B31 MnP | r2SCAN | density: 5.78 g/cm³ | energy above competing phases: -47 meV/atom | cohesive energy: 3.87 eV/atom | states at Fermi level: 0.47 per eV per atom; vs experimental value: density = 5.71 g/cm³
monoclinic Ni3Al2O8 (#12) | r2SCAN | density: 5.00 g/cm³ | cohesive energy: 5.16 eV/atom | states at Fermi level: 0.13 per eV per atom